NiPtSi2 (space group Pmn21, orthorhombic) by DFT (r2SCAN) → unit cell dimension a 3.484 Å, unit-cell edge length b 5.366 Å, length of lattice vector c 5.814 Å, mass per unit volume 9.469 g/cm^3, average nearest-neighbour interatomic distance 2.347 Å
Au5Cd4 (space group I4/mmm, tetragonal) by PET-MAD-S 1.6 (machine-learned potential) → lowest zone-center optical phonon frequency (negative if imaginary) 38.94 cm-1
CaPb2S3 (space group I4/mmm, tetragonal) by DFT (LDA) → computed minimum direct energy gap 0.814 eV
Hg3Zn2Se2Te3 (space group Imm2) by Stillinger-Weber (force field) → lowest zone-center optical phonon frequency (negative if imaginary) 32.56 cm-1
MgCr3VSe8 (space group R3m, rhombohedral) by hybrid DFT (HSE06) → largest on-site spin moment 3.143 μB
BiScOS2 (space group P4/nmm) by vdW-DF-cx → single-crystal elastic constant C44 21.12 GPa, Poisson's ratio (Voigt–Reuss–Hill average) 0.310, longitudinal wave velocity of the polycrystalline aggregate 4.665 km s⁻¹, polycrystalline transverse sound velocity 2.448 km s⁻¹, Debye temperature from elastic wave velocities 305.2 K
wurtzite CdO (space group P63mc, hexagonal), hexagonal wurtzite as starting point by RPA@r2SCAN → formation energy -1.2 eV per atom; vs experiment: CdO (cubic, Fm-3m): formation enthalpy = -258.4 kJ/mol, or -1.339 eV/atom (298 K)
Nb5In3 (space group Cmmm, orthorhombic), same cell size and shape as Hf5In3 by DFT (LDA) → density of states within about 0.2 eV of the Fermi energy 0.912 states/eV per atom
Cu2GeS2Te (space group Imm2, orthorhombic) by SG4 (remark: without LO-TO splitting) → ω_max(Γ) 368 cm-1
BaSi4O9 (space group C2) by r2SCAN+rVV10 → volume 11 Å^3/atom
CsCl-type PbS, under an applied pressure of 1.5 GPa by DFT (r2SCAN) → computed bandgap energy 0.0 eV; vs experiment: PbS (Fm-3m) at ambient pressure: band gap = 0.42 eV (300 K)
Mg3HgTeSe3 (space group Imm2, orthorhombic) by PET-OMat-S (machine-learned potential) → bulk modulus K 41 GPa
BaSiCl6 (space group Fm-3m, cubic) by GLLB-SC → electron effective mass m* 0.64 m_e
RuCo2NiIrAl5 (space group Amm2, orthorhombic) by hybrid DFT (HSE06) (remark: doubtful: the cells may be in different spin or electronic states, so their differences needn't come from the stated change) → density of states within about 0.2 eV of the Fermi energy 0.176 states/eV per atom
CoNi2Al (space group P4/mmm) by AM05 → density of states within about 0.2 eV of the Fermi energy 1.133 states/eV per atom, avg. Fermi velocity v_F 2.085 10⁵ m/s, spin polarization ratio near the Fermi energy -56.58 %, largest on-site spin moment 1.020 μB
ZnHg2S2Se (space group C2, monoclinic) by hybrid DFT (HSE06) → computed minimum direct energy gap 1.834 eV